DFT results

According to strained cells' stresses (r²SCAN+rVV10), Bi4CuSnIr7Se11 (R3, no. 146) (temperature: 600, bands: hse06, carriers: electrons, doping: 19) has a longitudinal modulus, as AMSET was given it of 227 GPa. At the r²SCAN+rVV10 level, SbTe3 (Im-3m, no. 229) shows a formation energy of 0.0 eV per atom. According to DFT-r2SCAN, Sm2GeO5 (C2/c, no. 15) has a formation energy of -3.1 eV per atom. According to rev-vdW-DF2, the magnesium tin fluoride MgSn2F6 (Pmn21, no. 31) has a density of 4.44 g/cm³ and an energy above competing phases of 25 meV/atom. At the DFT-r2SCAN level, CdZnAs2P2 (C2221) shows a formation energy of -0.2 eV per atom. According to DFT-r2SCAN, Au3Sn2Ge3As6 (I-43m) has a net magnetic moment of 0.0 μB per atom. At the r²SCAN+U level, the lithium uranium fluoride Li3UF6 (P21/m, no. 11) (remark: the magnetic order is undecided) shows a largest atomic moment of 2.56 μB, a magnetisation of 0.32 T and a lead of parallel spins over the best other order of -1 meV per magnetic atom. According to DFT-r2SCAN, Y6C2O2N (C2/m, no. 12) has a phonon-limited resistivity at 300 K along the best direction in r2SCAN, with any correction for spin-orbit coupling of 30.64 μΩ cm. At the DFT-r2SCAN level, the neodymium scandium chromium boride NdScCr2B8 (Amm2, no. 38) shows a formation energy of -0.6 eV per atom. According to DFT-r2SCAN, ThBeSbN (P4/nmm) has a shear modulus of 36.9 GPa and a Young's modulus of 95.7 GPa. According to DFT-r2SCAN, the lithium copper oxide LiCuO2 (C2/m, no. 12) has a calculated band gap of 0.7 eV. According to r²SCAN, with independent particles, the hafnium ruthenium arsenide Hf4Ru7As6 (Amm2, no. 38) has a film's extinction coefficient k at 365 nm of 2.65 and a film's refractive index n at 365 nm of 3.08. At the DFT-r2SCAN level, the (100) face of Mg2SnAs2Se (I-4m2, no. 119) shows a surface energy of 0.7 J/m². At the r²SCAN+rVV10 level, the magnesium beryllium telluride MgBe3Te4 (P21, no. 4) shows a density of 4.67 g/cm³ and a cohesive energy of 3.48 eV/atom. At the ensemble Monte Carlo (on r²SCAN's valleys corrected by HSE06, with an input set by hand) level, the potassium indium phosphide KInP (C2/m, no. 12) (bands: hse06, direction: fastest, kelvin: 300, field: 100, length: 50, screening: 0.078) (remark: with an input chosen by hand, with couplings borrowed from higher states) shows a maximum drift velocity of electrons of 1.17 10⁷ cm/s, a field at which electrons reach 90% of their maximum velocity of 88 kV/cm, a fall of the electrons' velocity between the field of its maximum and twice that field of 17 %, a drift velocity of electrons at 100 kV/cm of 1.13 10⁷ cm/s, a mean energy of electrons at 100 kV/cm of 0.138 eV and a mean velocity of electrons over their first 50 nm at 100 kV/cm of 1.14 10⁷ cm/s. According to DFT-HSE06, DyBiO2Cl2 (P4mm) (remark: 4f levels left out) has a calculated least direct gap of 4.11 eV.